| compound | space group | case | theory | remark | result |
|---|---|---|---|---|---|
| a-SiO₂ (4.1 OH/nm²) | - | band of the bend of OH bonded to Si (mixed with the Si-O stretch of OH bonded to Si; 3 modes per cell) at the reacting site after the step O-H* + O-HfBr3* → (O)2HfBr2* + HBr (earlier: HfBr4 binds at O-H and loses Br as HBr), simulation cell of 1.5 nm² | rev-vdW-DF2 | such values missed their lab check in r2SCAN+rVV10; one small patch, and a learned potential made the glass; the product may have lower forms; less sure, as it couples to atoms that were held | intensity-weighted average harmonic wavenumber 869 1/cm |
| amorphous InGaZnO4 (cooled at 3 K/ps) | - | O atom (neighbours Ga at 1.83 Å (which has 4 O), Ga at 1.84 Å (4 O), In at 2.33 Å (4 O); 3.62 Å from the defect) at an O vacancy (charge 0; the missing O was bonded to 1 In, 1 Ga and 1 Zn; nearest metals Zn at 1.5 Å, In at 1.6 Å, Ga at 2.6 Å, Ga at 3.3 Å and In at 3.7 Å) | LAK with a full core hole on r2SCAN geometries | such values missed their lab check; a learned potential made the glass | E_onset(with defect) − E_onset(without defect) for the same atom's O K-edge absorption -0.31 eV; O K-edge absorption centroid shift relative to the same atom without the defect -0.01 eV |
| Co | P6₃/mmc | brittle cleavage on a (0001) plane containing an interstitial helium layer, He areal density 4.78 nm⁻², i.e. 1 per 4 in-plane primitive cells, uncharged cell, interlayer spacing 1.98 Å at the cut | r2SCAN+rVV10 on rescaled PBEsol geometries | not checked against measurements | W_sep(with He) − W_sep(pure) per He atom for rigid cleavage -2.05 eV; σ_max of the rigid traction–separation curve (estimated at the PBEsol peak position) 24.0 GPa; relative shift of the maximum traction from the pure-crystal value, estimated at the opening of maximum traction in PBEsol -34.9 % |
| wurtzite ZnO | P63mc | Ag on Zn's site next to S on O's site, charge 0, spin 1/2, about C3v symmetry, nucleus: Ag with 3 O at 2.19 to 2.21 Å and 1 S at 2.32 Å, part of the defect and with the most spin | PBEsol on HSE06 geometries | transition-metal guests' couplings missed their lab check; the orbital term is left out, and may be large | a_iso(¹⁰⁷Ag) 39.8 MHz; anisotropic ¹⁰⁷Ag hyperfine constant b (A∥ = a + 2b) -23.6 MHz |